Simulation summary

## β-Si3N4, interstitial Ir, charge 0, spin 1/2, about C1 symmetry, nucleus: Ir with 3 N at 2.23 to 2.43 Å and 1 Si at 2.34 Å, part of the defect and with the most spin
r2SCAN on HSE06 geometries results
Voronoi spin population of the atom: 0.778 electrons

## unmodified molybdenum (110), ordered monolayer of the thiol C7H8S (R-SH → RS* + ½ H2, R = benzyl), 4.09 molecules per nm², 2 per cell
r2SCAN+rVV10 on rev-vdW-DF2 geometries results
remark: this kind of calculation missed its lab check; such changes were mostly too negative
change in work function after coating (Δφ): -1.52 eV

## alpha-cristobalite SiO2 (101) surface carrying 4.9 × 10¹⁴ single silanols/cm², band of the skeletal bend at C bonded to O and Ru (mixed with the symmetric Ru-C stretch of C bonded to O and Ru; skeletal bend at Ru bonded to six C and O; the 2nd highest in wavenumber of 3 such; one mode per cell) at the reacting site after the step Ru(chd)(CO)3 → Ru(chd)(CO)2* + CO (chd = 1,3-cyclohexadiene), 1.6 nm² cell
DFT (PBEsol) results
remark: not checked against measurements; the product may have lower forms
infrared intensity per cell for polarization perpendicular to the surface: 0.8 km/mol

## bare Ti(0001), ordered monolayer of the thiol C4H10S (R-SH → RS* + ½ H2, R = butyl), 3.85 molecules per nm², 2 per cell
r2SCAN+rVV10 on rev-vdW-DF2 geometries results
remark: not checked against measurements; r2SCAN+rVV10's magnetism here may be an artefact; without spin, though the layer may be magnetic
average reaction energy per adsorbate (uncoated surface and gas as reference, negative = favourable): -3.43 eV

## amorphous Ga2O3, Ga atom (bonded to 4 O; 3.18 Å from the defect) at interstitial H (charge -1; as a hydroxyl; nearest metals Ga at 2.5 Å, Ga at 2.6 Å, Ga at 3.1 Å, Ga at 3.1 Å and Ga at 3.2 Å)
r2SCAN meta-GGA results
remark: not checked against measurements; a learned potential made the glass; metals trap two of the electrons; includes a lasting rearrangement of the glass; without the cell's charged background, about 0.2 eV higher per unit of positive charge; with the core hole its sign may differ
initial-state Ga 1s core-level binding energy shift relative to the Ga average in the defect-free film: 0.22 eV
initial-state ΔBE(Ga 1s) vs. the same atom without the defect: -0.04 eV

## a 6-atom Zn cluster on Ru(0001), with a full layer of H in fcc hollows, unreacted with the surface
r2SCAN+rVV10 results
remark: this method missed its lab check; a larger cell may hold a lower, longer shape; rests on an intact structure that is metastable against reacting with the surface
energy difference between heaped or upright and flat-lying structures (former minus latter): 0.28 eV

## clean (001) face of ZrO2 in the monoclinic phase, surface Zr atom (bonded to 6 O, and to O of the adsorbate; 1.1 Å below the adsorbate-free surface's top heavy atom) beside reacted acetylacetone (enol) (split into C5H7O2 (on Zr) and H (on O)), coverage 0.93 per nm²
PBEsol ΔSCF on r2SCAN+rVV10 geometries results
remark: its lab check passed, but had no case like this; the surface is metastable, as it has a lower form; its calibration, in a metal, may not carry over; other products may be lower; less sure for a transition metal in a compound
E_B(Zr 3d5/2) (adsorbate-free surface E_vac = 0, calibrated to one experimental line): 186.85 eV

## a-GaZnO (Ga:Zn = 1:5), Zn atom (bonded to 4 O; 2.15 Å from the defect) at an O vacancy holding two H (charge +2; as one H on metal and a hydroxyl; the missing O was bonded to 1 Ga and 3 Zn; nearest metals Ga at 1.7 Å, Zn at 2.1 Å, Zn at 2.1 Å, Zn at 2.3 Å and Zn at 3.4 Å)
r2SCAN meta-GGA results
remark: such values missed their lab check; a learned potential made the glass
⁶⁷Zn NQCC (C_Q): -26.4 MHz
quadrupolar asymmetry: 0.57

## the reaction CHCCHCHCO* → CHCCHCHC* + O* on Ir(100)
harmonic transition-state theory on rev-vdW-DF2 results
remark: this method missed its lab check on barriers
200 °C forward rate constant, log10(k/s⁻¹): 4.5
300 °C forward rate constant, log10(k/s⁻¹): 6.0
400 °C forward rate constant, log10(k/s⁻¹): 7.0
base-10 logarithm of the per-site reverse rate constant in s⁻¹ at 300 °C and unit coverages: 7.1

## ZnInGaO4 (R3m), Au on Ga's site, ordered model, neutral, 1e20 defects/cm³
r2SCAN + T-matrix and Boltzmann transport results
remark: this method missed its lab check; the real, disordered material conducts heat much less well
⟨τ_ph-def⁻¹⟩ at 1.5 THz (mass difference only): 2.7 ns⁻¹

## Rh(CH2CHCH2)(CO)2(ads) → Rh(CH2CHCH2)(CO)(ads) + CO(ads) on O-covered Rh(111), initial O coverage 7.9 atoms nm⁻², 1.01 nm² cell
harmonic transition-state theory on r2SCAN+rVV10//rev-vdW-DF2 results
remark: the same calculation in rev-vdW-DF2 missed its lab check on clean surfaces' barriers; the layer rearranges into a higher form than its reference, and a lower one may exist; the saddle has no imaginary mode on a rigid slab; the search may have missed a lower arrangement of the layer; the slab's lower magnetic state isn't used; may be too fast, as any rise to the separated fragments isn't counted
200 °C forward rate constant, log10(k/s⁻¹): 7.6
300 °C forward rate constant, log10(k/s⁻¹): 8.5
400 °C forward rate constant, log10(k/s⁻¹): 9.2

## hydroxylated monoclinic HfO2(-111), with 2.3 terminal OH and 2.3 bridging OH per nm², reaction O-H* + CoCp(CO)2 → O-Co(CO)2* + CpH (first ligand exchange), 1.31 nm² cell
RPBE//r2SCAN+rVV10 results
remark: not checked against measurements
adsorption energy of the reactant before it reacts (negative values mean binding): 0.48 eV
ΔE_rxn from the separated reactants to the separated products: 1.16 eV
ΔE_rxn from the separated reactants to the separated products, at the most favourable site found: 1.17 eV
E_rxn with the gaseous product still adsorbed, relative to the separated reactants: 1.59 eV
desorption energy E_des (gaseous product): -0.43 eV

## elementary step SiHCl3* → SiCl3* + H* on NbSi2(10-12) (Si termination) with N(CH3)2 pre-adsorbed at 3.9 per nm², 1.53 nm² cell
harmonic transition-state theory on r2SCAN+rVV10//rev-vdW-DF2 results
remark: the same calculation in rev-vdW-DF2 missed its lab check on clean surfaces' barriers; the surface itself rearranges; the barrier may be too low, as DFT didn't follow the whole path; may be too fast, as any rise to the separated fragments isn't counted
200 °C forward rate constant, log10(k/s⁻¹): 2.4
300 °C forward rate constant, log10(k/s⁻¹): 4.2
400 °C forward rate constant, log10(k/s⁻¹): 5.4
log10(s_r) at 300 °C, with s_r the reactive sticking coefficient without blocking by the layer: -8.4

## unsupported orthorhombic GeO2(001) film (α-PbO2 type, Pbcn, 6 cation layers), indexed on a 4.3 × 5.3 × 4.8 Å cell, 2×1 cell, with 2 H2O taken up on each face per 46 Å² cell
r2SCAN+rVV10 results
remark: the same calculation in HSE06 missed its lab check; sensitive to the arrangement of H; the k-mesh can miss a band edge
ionization energy from the bulk VBM averaged over both surfaces: 7.62 eV

## the aqueous oxidation of the Ge-Se bond of GeH2(OH)-SeGeH3 (a cluster model of GeSe) by H2O2, 3 further explicit waters, etchant at 1 mol/L, multistep oxidation
ωB97M-V/SMD//B3LYP-D4 results
remark: this method missed its lab check
complexation free energy at 25 °C (reactant complex minus separated reactants): 22.9 kJ mol⁻¹
Gibbs energy of the first intermediate relative to the separated reactants (with the bond whole after the oxidant has split, 25 °C): -77.0 kJ/mol
G(TS2, 2 H transfers) − G(separated reactants) at 25 °C: -59.1 kJ mol⁻¹
Gibbs energy of the second intermediate relative to the separated reactants (with the bond whole after the oxidant has split, 25 °C): -93.7 kJ/mol
Gibbs energy of the third transition state relative to the separated reactants (Ge-O forms, Ge-Se breaks and H transfer, 25 °C): -77.0 kJ/mol
Gibbs free energy change from the separated reactants to the product complex at 25 °C: -173.2 kJ mol⁻¹

## Lu-doped m-HfO2 (P21/c), 6.25 cat% Lu, with 1.56% compensating O vacancies, clamped to the polar phase's (001) plane at +2% biaxial strain, in its own lowest orientation, one quasi-random Hf30Lu2O63 cell
r2SCAN meta-GGA results
remark: not checked against measurements
one third of the trace of the static dielectric tensor at fixed strain: 17.4
ε_r,⊥ (static, clamped), long axis and twofold axis in the film's plane: 19.5
average high-frequency dielectric constant ε_∞: 4.48
minimum principal value of the static relative permittivity tensor at fixed strain: 14.8
intermediate principal clamped static permittivity ε^S: 17.7
maximum principal value of the clamped static dielectric tensor (constant strain): 19.6

## 4H-SiC, complex formed by an Al-for-Si substitution and interstitial F, 4H polytype, charge -1, spin 1/2, on the hexagonal site of Si, about C1 symmetry, nucleus: Al with 1 F at 1.77 Å and 3 C at 1.94 to 1.99 Å, part of the defect, 2.44 Å from the atom with the most spin
HSE06 hybrid DFT results
remark: this charge is never the stable one; the isotropic part lacks core polarization
²⁷Al isotropic hyperfine coupling constant: -16.4 MHz
b(²⁷Al) = (A_∥ − A_iso)/2: 6.57 MHz

## a-InZnO (In:Zn = 2:1), O atom (bonded to 3 In and 1 Zn at 2.10 to 2.20 Å), defect-free, quenched sample 4
r2SCAN with semicore states results
remark: such values missed their lab check; a learned potential made the glass
¹⁷O C_Q: 1.66 MHz

## bare hexagonal La2O3(0001), band of the antisymmetric La-O stretch of O bonded to Hf and three La (one mode per cell) at the reacting site after the step HfCl4 → HfCl3* + Cl*, 1.2 nm² cell
rev-vdW-DF2 results
remark: such values missed their lab check in r2SCAN+rVV10; other bonds also changed, which the equation doesn't show; the product may have lower forms; less sure, as it couples to atoms that were held
ν̃_harm: 389 cm^-1

## O/InP(110) with 4.1 O atoms nm⁻² adsorbed on the originally clean surface, removal of one surface atom as PO(g), 1.47 nm² cell
HSE06//r2SCAN+rVV10 results
remark: not checked against measurements; a rebuilt layer, which a real surface needn't reach; an upper bound
removal energy at the easiest site found, with any ligands taken from the surface: 4.86 eV

## bare (110) surface of RuO2, ordered monolayer of the alcohol C8H18O (R-OH → RO* + H*, R = octyl, H* on a surface anion), 3.4 molecules per nm², 2 per cell
rev-vdW-DF2 results
remark: this kind of calculation missed its lab check; r2SCAN+rVV10's magnetism here may be an artefact; such changes were mostly too negative; without spin, though the layer may be magnetic
change in work function after coating (Δφ): -0.66 eV

## second transition state in the aqueous oxidation of the Si-Si bond of Si(OH)3-Si(SiH3)3 (a cluster model of silicon) by peracetic acid, 3 further explicit waters, etchant at 1 mol/L, multistep oxidation; at this point: H transfer
B3LYP-D4/C-PCM results
internuclear distance of the scissile Si–Si bond to the leaving group: 2.371 Å
imag. freq. (abs. value): 560 cm^-1

## (110)-oriented germanium in which every top surface atom carries one H atom, etch step (*Ge)(*GeH)2GeF + HF(g) + H2O(g) → (*GeH)2GeF2 + *GeH + H2O(g) (HF breaking the Ge-Ge back bond, with H2O as the proton's relay), 1.36 nm² cell
r2SCAN+rVV10 results
length of the newly formed Ge–F bond in the product: 1.75 Å
length of the newly formed Ge–H bond in the product: 1.54 Å

## shorted thin-film capacitor of wurtzite-structured Al0.67Sc0.33N(0001) with Ti-terminated TiN(111) as top and bottom electrodes, 8 cation planes thick, ordered alloy with zigzag chains of the rarer cation, rock-salt TiN strained to fit the film, abrupt single-domain model, with Mo in place of the metal of the electrode's first plane at its top interface, polarized away from the top interface, planes counted from the interface that the polarization points away from
r2SCAN+rVV10 results
remark: not checked against measurements; the electrode is strained by up to 5.6%; an electrode reconstructed
cation–anion polar displacement along the film normal in cation plane 7: 0.52 Å
cation–anion polar displacement along the film normal in cation plane 8: 0.55 Å

## interstitial-type O defect near the boundary of non-crystalline HfO2 on non-crystalline SiO2, 3.4 Å into the amorphous HfO2 from interface 2, bonded to 2 O at charge +2, bonded to 4 Hf at charge -2
HSE06 hybrid DFT results
remark: one site in one model; a metastable level; includes a wider rearrangement of the stack; the defect moves or rebonds away from this site; this method missed its lab check; includes rebonding
optical (vertical) transition level ε_opt(-1→-2) with respect to the valence band maximum of amorphous HfO2: 4.05 eV
E_relax after vertical transition (-1 → -2): 2.45 eV
optical (vertical) transition level ε_opt(-2→-1) with respect to the valence band maximum of amorphous HfO2: 0.25 eV
E_relax after vertical transition (-2 → -1): 1.35 eV
ΔQ (-1/-2): 18.3 amu^½ Å

## cleavage of AlH2(CH3)* into AlH(CH3)* and H* on Al/Cu-terminated η2-CuAl(001) (setting with b shortest and a longest)
optB88-vdW//rev-vdW-DF2 results
remark: this method puts whole depositions too far uphill
energy change of the surface reaction, each species adsorbed on its own: 0.12 eV

## Cl-doped amorphous In-Ga-O (one Cl_O, In:Ga = 1:5), charge +1, as a chloride ion, with Cl bonded to Ga at 2.35 Å, Ga at 2.49 Å, Ga at 2.57 Å
r2SCAN meta-GGA results
remark: a learned potential made the glass
highest harmonic vibrational frequency of the defect atoms (host fixed): 283 cm^-1
Bader charge of that Cl: -0.64 e

## wet-etch step in which HF in water breaks the Si-O bond of the SiO2 cluster model Si(OH)F2-OSiH3, 2 further explicit waters, etchant at 1 mol/L, associative path
DLPNO-CCSD(T)/CBS//B3LYP-D4 plus ωB97M-V/SMD solvation results
remark: this method missed its lab check; the change with temperature is unreliable
log10 of the pseudo-first-order Eyring rate constant per bond in s⁻¹ at 80 °C and 1 mol/L etchant: 4.3

## amorphous Ir45Ta55 with one Ta atom replaced by In, mean over sites
PBEsol on r2SCAN geometries results
remark: not checked against measurements; a learned potential made the glass; only 2 sites gave a value
site-substitution energy against elemental bulk In and Ta: 1.19 eV

## bare (100) surface of TiC, ordered monolayer of the thiol C8H18S (R-SH → RS* + ½ H2, R = octyl), 4.29 molecules per nm², 2 per cell
rev-vdW-DF2 results
remark: this kind of calculation missed its lab check; such tilts were far too large
average chain tilt angle with respect to the surface normal: 46 °

## initially bare GaN(10-10), after replacing 2 N by 3 O at 4.1 places per nm², reaction 2 N(surface) + 3/2 O2(g) → 3 O(surface) + N2(g), 0.99 nm² cell
r2SCAN+rVV10 results
remark: not checked against measurements
coverage-averaged reaction energy, 0 → this coverage: -8.48 eV

## alpha-Al2O3, Sc-for-Al substitution, charge +1, spin 1/2, about C1 symmetry, nucleus: Al with 6 O at 1.84 to 1.97 Å, 1.92 Å from the atom with the most spin
r2SCAN on HSE06 geometries results
remark: the isotropic part lacks core polarization
²⁷Al isotropic hyperfine coupling constant: -13.1 MHz
b(²⁷Al) = (A_∥ − A_iso)/2: 0.67 MHz